First-principles data

1. TiS2 (titanium(IV) sulfide) (space group I4_1/amd), Ga(Ti) defect, substitution level 1/8: DFT (r2SCAN) a 6.946 Å, unit-cell parameter c 9.833 Å, average bond length at the dopant site (6 nearest neighbors) 2.460 Å, relative change in mean atomic volume 0.467 %
2. V12MnAl3 (space group Pmmm): DFT (r2SCAN) a 4.726 Å, lattice constant b 4.747 Å, unit-cell parameter c 9.502 Å
3. Al6Ni3PtCo2 (space group P2/m): DFT (r2SCAN) a 6.391 Å, lattice constant b 2.935 Å, unit-cell parameter c 8.143 Å, theoretical density 7.410 g/cm^3, average nearest-neighbor distance ⟨d_NN⟩ 2.474 Å, interaxial angle β in the conventional cell 107.2 degrees
4. osbornite (titanium mononitride), Re(Ti) defect, substitution level 1/16: DFT (r2SCAN) a 4.243 Å, average bond length at the dopant site (6 nearest neighbors) 2.164 Å, relative change in mean atomic volume 0.247 %
5. Bi2CaRa2 (space group Cc), Cs(Ra) defect (5-fold site), substitution level 1/12: DFT (r2SCAN) a 5.283 Å, lattice constant b 19.94 Å, unit-cell parameter c 9.059 Å, average bond length at the dopant site (5 nearest neighbors) 3.943 Å, relative change in mean atomic volume 1.051 %
6. Zn5NiPd (space group P4/mmm), Au(Zn) defect (14-fold site), substitution level 1/20: DFT-PBEsol a 4.041 Å, unit-cell parameter c 6.050 Å, average bond length at the dopant site (14 nearest neighbors) 2.781 Å, relative change in mean atomic volume 0.968 %
7. SnGe4SiN8 (space group I-4), In(Ge) defect, substitution level 1/8: DFT (r2SCAN) a 6.951 Å, unit-cell parameter c 6.931 Å, average bond length at the dopant site (4 nearest neighbors) 2.103 Å, relative change in mean atomic volume 3.175 %
8. Al3CuY3Si2 (space group P-62m): DFT (r2SCAN) a 6.907 Å, unit-cell parameter c 4.172 Å, theoretical density 4.503 g/cm^3, average nearest-neighbor distance ⟨d_NN⟩ 2.712 Å, shortest interatomic contact 2.645 Å
9. Sn4TaS6Se4 (space group P3m1), As(S) defect (site 6 of 6), substitution level 1/18: r2SCAN+D3(BJ) a 3.671 Å, unit-cell parameter c 30.18 Å, average bond length at the dopant site (3 nearest neighbors) 2.665 Å, relative change in mean atomic volume -0.105 %
10. Sn2As2Te5 (space group P-3m1), P(Te) defect (next to 3 As and 3 Sn), substitution level 1/20: r2SCAN+rVV10 a 4.209 Å, unit-cell parameter c 16.96 Å, average bond length at the dopant site (6 nearest neighbors) 2.882 Å, relative change in mean atomic volume -2.223 %
11. In3O4 (space group I4_1/amd), Sn(In) defect (4-fold site), substitution level 1/12: DFT (r2SCAN) a 6.584 Å, unit-cell parameter c 9.349 Å, average bond length at the dopant site (4 nearest neighbors) 2.342 Å, relative change in mean atomic volume 1.331 %
12. Pd8V2As (space group P-1), Au(Pd) defect (next to 1 As), substitution level 1/24: DFT (r2SCAN) a 4.105 Å, lattice constant b 5.402 Å, unit-cell parameter c 8.233 Å, d_avg (doped site to nearest atom) 2.625 Å, relative change in mean atomic volume 0.688 %